Compound & System & Functional & Remark & Result \\
\hline
NH$_{2}$/NH-terminated β-Si$_{3}$N$_{4}$(10$\bar{1}$0) (4.5 NH$_{2}$/nm², 4.5 NH/nm²) & etch step (*N)2Si(OH)2 + H2O(g) + H2O(g) → (*N)Si(OH)3 + *NH + H2O(g) (H2O breaking the Si-N back bond, with a second H2O as the proton's relay; once the site has reacted with 1 H2O), 1.32 nm² cell & HSE06-D3(BJ)//r²SCAN+rVV10 with a ωB97M-V cluster correction & not checked against measurements; a better way to the gas may need less & energy required to desorb the volatile reaction product 0.46 eV \\
α-cristobalite SiO$_{2}$(101) terminated by 4.9 non-geminal single silanol groups per nm² & reaction O-H* + Cr(acac)3 → O-Cr(acac)2* + Hacac (first ligand exchange), 1.63 nm² cell & r²SCAN+rVV10 & not checked against measurements & energy cost of desorbing the gaseous product from the surface 1.47 eV \\